| compound | space group | method | result |
|---|---|---|---|
| Al2HgS4 | I-4, #82 | r²SCAN+rVV10 | rigidity modulus 23 GPa; Young modulus 60 GPa |
| O5Sc3Tl | Cmcm, #63 | r2SCAN | calculated band gap Eg 3.50 eV |